Hf$_3$VSe$_6$Te$_2$ (space group Pm) | r²SCAN+D3(BJ) | volume: 25.6 Å³/atom